DFT results

1. Ar at the Σ13 symmetric tilt grain boundary of fcc Cu with boundary plane (320) and tilt axis [001], 1 solute atom per 0.69 nm²: RPBE (remark: the same calculation in r2SCAN missed its lab check) E_seg at the most favorable segregation site, relative to a substitutional site in bulk Cu (negative if bound) -1.48 eV